Within r²SCAN, molybdenum at the coincidence-lattice interface of iridium (111) with the nitrogen-terminated (111) face of TiN (1.02 nm² of interface per solute atom, surface cell ratio 16:13, relative rotation 13.9°, residual TiN strain 0.8% / 0.8%) (remark: not checked against measurements; an idealized interface, with no sites tried inside the TiN) is found to have a ΔE_seg^s, bulk Ir substitutional site → TiN fracture surface (negative if segregation is favored) of 0.85 eV.
Within r²SCAN+rVV10, interfacial Al in the Ir(111)/two-layer graphene coincidence supercell (1 solute atom/0.83 nm², supercell matching 13:16 surface cells, rotation θ = 13.9°, ε(graphene) = -0.5%, -0.5%) (remark: not checked against measurements; an idealized interface, with no sites tried inside the graphene) is found to have a solute segregation energy to the free Ir fracture surface relative to a substitutional site in bulk Ir (negative if bound) of -0.56 eV.
Within r²SCAN, Al solute atom in the Σ7 (321)/[-111] symmetric tilt GB in face-centred cubic Ir (0.83 nm² per solute atom) (remark: not checked against measurements) is found to have an E_seg^FS (substitutional site in bulk Ir → most stable site on either fracture surface, negative = bound) of -1.01 eV.